DFT results

| compound | symmetry | theory | result |
|---|---|---|---|
| Y(SeH)Se | Pmn21 | r2SCAN+rVV10 | hole eff. mass (b direction) 0.59 m₀; hole effective mass along c 1.2 m₀; hole effective mass along a 1.3 m₀ |
| ScZr2Al | I4/mmm, tetragonal | r²SCAN | absorption cross section per unit volume of a small sphere in water from 400 to 700 nm 14 μm²/μm³; absorption cross section per unit volume of a small sphere in water from 700 to 1350 nm 4.4 μm²/μm³ |
| Sr3InAlO6 | R-3c | r²SCAN | elastic stiffness C11 215 GPa; elastic stiffness C12 77.7 GPa; elastic stiffness C13 52.2 GPa; elastic stiffness C33 328 GPa; elastic stiffness C44 58.1 GPa; elastic stiffness C14 5.5 GPa |
| Ca4La2Bi3O2 | I4/mmm, tetragonal | r2SCAN+rVV10 | reflectance (λ = 450 nm) 35 %; reflectance (λ = 550 nm) 36 %; reflectance (λ = 633 nm) 31 %; reflectance (λ = 650 nm) 30 % |
| C26H18Br2N2Ni | P-1, triclinic | r2SCAN+rVV10 | avg. Bader vol. (N) 15.9 Å³; avg. Bader vol. (H) 6.5 Å³; avg. Bader vol. (Ni) 12.9 Å³; avg. Bader vol. (C) 11.1 Å³; avg. Bader vol. (Br) 38.1 Å³ |
| Ca4Mg3Al | P4/mmm | r²SCAN | reflectance (λ = 450 nm) 56 %; reflectance (λ = 550 nm) 60 %; reflectance (λ = 633 nm) 60 %; reflectance (λ = 650 nm) 60 % |
| Cu2V2O7 | C2/m, monoclinic | HSE | calculated E_g^dir 3.53 eV |
| Ca5Ag2Ga | I4/mcm, tetragonal | r²SCAN | mean imaginary dielectric constant ε₂ due to interband transitions at wavelengths of 800 to 2500 nm 37 |
| ZrRu2Si2 | I4/mmm | r²SCAN | calculated E_gap 0.00 eV |
| C12H24CuN10O8 | P-1 | r2SCAN+rVV10 | elastic stiffness C44 25.2 GPa; elastic stiffness C55 2.9 GPa; elastic stiffness C66 1.2 GPa; elastic stiffness C14 2.3 GPa; elastic stiffness C15 -0.1 GPa; elastic stiffness C16 -0.2 GPa |
| Ir4Au2B3 | Amm2 | r²SCAN | density of states at the Fermi energy including spin-orbit interaction 0.33 per eV per atom |
| Ba2GaBiO | P21/m, monoclinic | r2SCAN shifted to the HSE06 gap + spin-orbit coupling | refractive index n (λ → ∞) 3.50; optical permittivity ε_opt 12.2; index of refraction at 589 nm 3.39; long-wavelength Δn 1.003; 589 nm birefringence 0.990; optical absorption edge at 1 μm⁻¹ (direct transitions only) 0.51 eV |